## Ti5Zn2In (I4/mmm)
r²SCAN results
volume scaling exponent of the magnetic moment: 1.90
bulk modulus B: 110 GPa

## ZrTi4N6 (Cmcm)
r²SCAN results
electric field gradient Vzz at Zr: 14.4 ×10²¹ V/m²
asymmetry parameter of the electric field gradient at Zr: 0.84
magnitude of the Zr quadrupole coupling constant: 61.4 MHz
frequency of the uppermost Zr NQR line: 16.7 MHz

## C₉H₆CoN₆O₂ (C2/m, no. 12)
r2SCAN+rVV10 results
crystal density: 1.92 g/cc

## ThLa₂PN₅ (I4/mcm, no. 140)
r²SCAN results
mean atomic volume: 14.0 Å³ per atom

## PuCuAgO₅ (C2/c, no. 15)
r2SCAN+U results
energy above the ground-state hull: 124 meV/atom
crystal density: 7.15 g/cc
formation energy per atom including spin-orbit coupling: -1.592 eV per atom

## ScCuCsTe₃ (P2₁/m, no. 11)
HSE results
theoretical VBM–CBM gap: 0.00 eV

## BaSbBr (P2₁/m, no. 11)
HSE results
theoretical VBM–CBM gap: 0.00 eV

## SnGaAg₂Te₄ (Fmm2, no. 42)
r2SCAN+rVV10 results
ratio of absorption cross-section to particle volume for a small sphere suspended in water at wavelengths of 400 to 700 nm: 7.5 μm²/μm³
ratio of absorption cross-section to particle volume for a small sphere suspended in water at wavelengths of 700 to 1350 nm: 7.5 μm²/μm³

## MoSe2Cl12 (Fdd2)
r2SCAN+U+rVV10 results
electron m* (∥ c): 15 m₀
me* along a: 16 m₀
electron effective mass along the b axis: 46 m₀

## MnSr₂GeSe₅ (Cmc2₁, no. 36)
r2SCAN+rVV10 results
elastic stiffness C11: 100 GPa
elastic stiffness C12: 28.0 GPa
elastic stiffness C13: 28.7 GPa
elastic stiffness C22: 53.9 GPa
elastic stiffness C23: 31.9 GPa
elastic stiffness C33: 68.1 GPa

## Mo₃KCs₂F₁₂ (R-3m, no. 166)
r2SCAN+U results
hole effective mass in the ab plane: 3.0 m₀

## CdCoTb₄ (F-43m, no. 216)
r²SCAN results
Fermi-level DOS projected onto Tb 5d orbitals (per eV per Tb atom): 0.75
Fermi-level DOS projected onto Co 3d orbitals (per eV per Co atom): 0.33
Fermi-level DOS projected onto Cd 4d orbitals (per eV per Cd atom): 0.013

## NaN₂HO₆ (C2/c, no. 15)
r²SCAN results
closest H–O contact distance: 1.22 angstrom
closest N–O contact distance: 1.23 angstrom
closest Na–O contact distance: 2.45 angstrom

## Cu₂Pt₉Rh (P4/mmm, no. 123)
r²SCAN results
number of 4d electrons per rhodium atom in filled states: 8.2
centre of gravity of the occupied Rh 4d states with respect to the Fermi energy: -2.77 eV
number of 5d electrons per platinum atom in filled states: 8.9
centre of gravity of the occupied Pt 5d states with respect to the Fermi energy: -3.48 eV
number of 3d electrons per copper atom in filled states: 9.7
centre of gravity of the occupied Cu 3d states with respect to the Fermi energy: -2.22 eV

## KLiY2O4 (Cmcm)
r²SCAN results
valence-band separation Ev1 − Ev2: 0.00 eV

## LaGe₅ (Immm, no. 71)
r²SCAN results
width of the hyperbolic region: 0.00 eV
interband ε2 averaged over 800–2500 nm: 41